GaCu2SbS4 (space group Pmn21)
functional: r2SCAN
density of states effective mass for electrons: 1.1 m_0
effective density of states in the conduction band at 300 K: 2.8e+19 cm^-3
energy offset of the second conduction band from the first: 0.00 eV
hole effective mass m_h*: 1.9 m_0
m*_DOS,h: 3.5 m_0
effective DOS N_v (T = 300 K): 1.7e+20 cm^-3

Zn2Ir (space group P4/mmm)
functional: r2SCAN
theoretical band-gap energy: 0.00 eV
experiment: Zn2Ir (phase not stated): band gap 0 eV (a metal, no gap)